DFT results

Task: estimate the PET-MAD-S 1.6 (machine-learned potential) result for trigonal AgCuF₆ (P312, #149).
Answer: elastic tensor component C44 20.83 GPa, Voigt-Reuss-Hill Poisson ratio ν_VRH 0.354, longitudinal sound velocity v_l (polycrystalline) 4.470 km s⁻¹, polycrystalline transverse sound velocity 2.127 km s⁻¹ and θ_D from elastic constants 310.0 K

Q: What does DFT (PBEsol) give for cubic ScIr₂Cd (Fm3̄m, #225)?
A: The elastic tensor component C44 is 109.9 GPa, the Voigt-Reuss-Hill Poisson ratio ν_VRH is 0.346, the longitudinal sound velocity v_l (polycrystalline) is 4.441 km s⁻¹, the polycrystalline transverse sound velocity is 2.154 km s⁻¹ and the θ_D from elastic constants is 285.2 K.

Task: estimate the MACE-MPA-0 (machine-learned potential) result for RbLuTe2 (P63/mmc).
Answer: elastic tensor component C44 14.62 GPa, Voigt-Reuss-Hill Poisson ratio ν_VRH 0.269, longitudinal sound velocity v_l (polycrystalline) 2.846 km s⁻¹, polycrystalline transverse sound velocity 1.599 km s⁻¹ and θ_D from elastic constants 159.2 K

Task: estimate the EAM (force field) result for tetragonal AgCu (P4/mmm, #123).
Answer: elastic tensor component C44 56.25 GPa, Voigt-Reuss-Hill Poisson ratio ν_VRH 0.369, longitudinal sound velocity v_l (polycrystalline) 4.116 km s⁻¹, polycrystalline transverse sound velocity 1.875 km s⁻¹ and θ_D from elastic constants 255.7 K

Task: estimate the MACE-MPA-0 (machine-learned potential) result for rhombohedral Ta₃Ti₅ (R32, #155).
Answer: elastic tensor component C44 39.49 GPa, Voigt-Reuss-Hill Poisson ratio ν_VRH 0.404, longitudinal sound velocity v_l (polycrystalline) 4.236 km s⁻¹, polycrystalline transverse sound velocity 1.700 km s⁻¹ and θ_D from elastic constants 219.7 K

Q: What does hybrid DFT (HSE06) give for trigonal SrTlO₆Br (P312, #149)?
A: The elastic tensor component C44 is 31.92 GPa, the Voigt-Reuss-Hill Poisson ratio ν_VRH is 0.318, the longitudinal sound velocity v_l (polycrystalline) is 4.759 km s⁻¹, the polycrystalline transverse sound velocity is 2.460 km s⁻¹ and the θ_D from elastic constants is 336.0 K.

Task: estimate the GFN1-xTB (tight binding) result for rhombohedral GaAl₃P₃As (R3m, #160) (on the lattice of GaAl3P3Sb).
Answer: elastic tensor component C44 27.70 GPa, Voigt-Reuss-Hill Poisson ratio ν_VRH 0.263, longitudinal sound velocity v_l (polycrystalline) 5.781 km s⁻¹, polycrystalline transverse sound velocity 3.280 km s⁻¹ and θ_D from elastic constants 384.7 K

Task: estimate the PET-OMat-S (machine-learned potential) result for rhombohedral Ti₃Nb₃Au₂ (R32, #155).
Answer: elastic tensor component C44 86.73 GPa, Voigt-Reuss-Hill Poisson ratio ν_VRH 0.310, longitudinal sound velocity v_l (polycrystalline) 5.007 km s⁻¹, polycrystalline transverse sound velocity 2.629 km s⁻¹ and θ_D from elastic constants 338.1 K

Task: estimate the CHGNet 0.3.0 (machine-learned potential) result for rhombohedral NiVF₆ (R3̄, #148) (remark: not the ground state).
Answer: elastic tensor component C44 13.34 GPa, Voigt-Reuss-Hill Poisson ratio ν_VRH 0.276, longitudinal sound velocity v_l (polycrystalline) 3.134 km s⁻¹, polycrystalline transverse sound velocity 1.743 km s⁻¹ and θ_D from elastic constants 247.1 K

Task: estimate the PET-OMat-S (machine-learned potential) result for trigonal Ru₇IrNi₂ (P3m1, #156).
Answer: elastic tensor component C44 116.4 GPa, Voigt-Reuss-Hill Poisson ratio ν_VRH 0.281, longitudinal sound velocity v_l (polycrystalline) 6.055 km s⁻¹, polycrystalline transverse sound velocity 3.340 km s⁻¹ and θ_D from elastic constants 466.9 K

Q: What does SevenNet-l3i5 (machine-learned potential) give for trigonal Hf₃Ta₂WN₆ (P3m1, #156)?
A: The elastic tensor component C44 is 114.0 GPa, the Voigt-Reuss-Hill Poisson ratio ν_VRH is 0.332, the longitudinal sound velocity v_l (polycrystalline) is 5.571 km s⁻¹, the polycrystalline transverse sound velocity is 2.797 km s⁻¹ and the θ_D from elastic constants is 418.1 K.

Q: What does BEEF-vdW give for trigonal Ge₂SnS₃ (P3̄m1, #164)?
A: The elastic tensor component C44 is 50.57 GPa, the Voigt-Reuss-Hill Poisson ratio ν_VRH is 0.217, the longitudinal sound velocity v_l (polycrystalline) is 4.873 km s⁻¹, the polycrystalline transverse sound velocity is 2.930 km s⁻¹ and the θ_D from elastic constants is 342.4 K.

Q: What does PET-OMAD-S (machine-learned potential) give for rhombohedral Be₂Zn₃S₄Te (R3m, #160)?
A: The elastic tensor component C44 is 32.85 GPa, the Voigt-Reuss-Hill Poisson ratio ν_VRH is 0.286, the longitudinal sound velocity v_l (polycrystalline) is 5.461 km s⁻¹, the polycrystalline transverse sound velocity is 2.991 km s⁻¹ and the θ_D from elastic constants is 373.5 K.

Q: What does PET-OMat-S (machine-learned potential) give for rhombohedral MgZnPbVO₆ (R3, #146)?
A: The elastic tensor component C44 is 36.54 GPa, the Voigt-Reuss-Hill Poisson ratio ν_VRH is 0.284, the longitudinal sound velocity v_l (polycrystalline) is 4.955 km s⁻¹, the polycrystalline transverse sound velocity is 2.721 km s⁻¹ and the θ_D from elastic constants is 392.3 K.

Task: estimate the PET-OMat-S+D3(BJ) (machine-learned potential) result for rhombohedral In₂Ga₅Sb₇ (R3m, #160).
Answer: elastic tensor component C44 21.80 GPa, Voigt-Reuss-Hill Poisson ratio ν_VRH 0.278, empirical-model Hv 3.704 GPa, longitudinal sound velocity v_l (polycrystalline) 3.791 km s⁻¹, polycrystalline transverse sound velocity 2.101 km s⁻¹ and θ_D from elastic constants 222.9 K

Task: estimate the PET-OMat-S (machine-learned potential) result for rhombohedral ZrTiV₃Pt (R3m, #160).
Answer: elastic tensor component C44 63.26 GPa, Voigt-Reuss-Hill Poisson ratio ν_VRH 0.348, longitudinal sound velocity v_l (polycrystalline) 5.340 km s⁻¹, polycrystalline transverse sound velocity 2.579 km s⁻¹ and θ_D from elastic constants 342.2 K